Calculated properties

compound  case  method  remark  log10 of the reaction probability per collision from the gas (300 °C, if the layer doesn't block it)
the reaction Ru(C6H6)(chd)* → Ru(chd)* + C6H6* on Ru(10-15) precovered with 5.9 O per nm²  1.69 nm² cell, chd: 1,3-cyclohexadiene  harmonic transition-state theory on RPBE//rev-vdW-DF2  the layer rearranges into a higher form than its reference, and a lower one may exist; the search may have missed a lower arrangement of the layer; may be too fast, as any rise to the separated fragments isn't counted  -6.4